Calculated properties

r2SCAN with a full core hole gives an O atom (of a hydroxyl; neighbours In at 2.08 Å (which has 6 O), In at 2.20 Å (5 O); H at 0.971 Å; 0.97 Å from the defect) at interstitial H (charge +1; as a hydroxyl; nearest metals Ga at 2.4 Å, Zn at 2.5 Å, In at 2.5 Å, Zn at 2.7 Å and In at 2.7 Å) in amorphous In-Ga-Zn oxide (In:Ga:Zn = 4:2:3) (1 eV broadening, energy scale calibrated to ZnO's measured peak) (remark: not checked against measurements; a learned potential made the glass) a peak cross-section of the O K-edge absorption (1st of 2 peaks) of 1.18 Mb and a peak cross-section of the O K-edge absorption (2nd of 2 peaks) of 0.94 Mb.
transition-state theory on rev-vdW-DF2//r2SCAN+rVV10 predicts that the reaction AsH3(g) → AsH2* + H* (dissociative adsorption) at neighbouring atoms of two dimers in one row (bare Si and bare Si) on clean (001) surface of silicon with 2×1 periodicity (2.36 nm² surface cell) (remark: r2SCAN+rVV10 missed its lab check on barriers; a state with two lone dangling bonds may have a lower, spin-polarized form) has a log10 of the rate constant of crossing the barrier in s⁻¹ (from the adsorbed state, 400 °C) of 11.1, a log10 of the rate constant of crossing the barrier in s⁻¹ (from the adsorbed state, 600 °C) of 11.4, a log10 of the rate constant of crossing the barrier in s⁻¹ (from the adsorbed state, 800 °C) of 11.6 and a log10 of the rate constant of crossing the barrier in s⁻¹ (from the adsorbed state, 1000 °C) of 11.8.
r2SCAN+rVV10 gives the reaction Si-O + H2O → Si-OH + H-O of one molecule with one Si-O bond in amorphous La2Si2O7 (at one 1.59 Å bond picked for a low transition state, with the attacked Si bonded to 4 O, and the leaving O to 1 Si and 2 La at angles of 105° and 141° to the bond, before the molecule comes) (remark: a learned potential made the glass) a Bader charge of the attacked Si of 3.21 e and a Bader charge of the leaving O of -1.53 e.
transition-state theory on r2SCAN+rVV10 gives the reaction Si-N + H2S → Si-SH + H-N of one molecule with one Si-N bond in a-SiCN:H (39 at.% H, Si$_{36}$N$_{22}$C$_{28}$H$_{54}$) (one scissile bond of 1.79 Å chosen for a low-energy product, 4 N around the attacked Si, 3 Si around the leaving N at 112° and 127° to the scissile bond) (remark: not checked against measurements; the glass is a bond-switching model; no tunnelling or back reaction) a log10 of the prefactor in s⁻¹ (including the zero-point term, 25 °C) of 11.9, a log10 of the rate constant in s⁻¹ (once the molecule is beside the bond, 400 °C) of -21.8, a log10 of the rate per bond in s⁻¹ (in equilibrium with the gas at 1 bar, 400 °C) of -25.6, a log10 of the prefactor in s⁻¹ (including the zero-point term, 400 °C) of 11.3, a log10 of the rate constant in s⁻¹ (once the molecule is beside the bond, 900 °C) of -7.9 and a log10 of the rate per bond in s⁻¹ (in equilibrium with the gas at 1 bar, 900 °C) of -12.5.